Formula & Space group & System & Theory & Calculated ε(lowest unoccupied) − ε(highest occupied) [eV] \\
\hline
Pb3SnSeTe3 & P4mm & S substituting for Te (next to 6 Pb), 1 in 12 & SCAN & 0.150 \\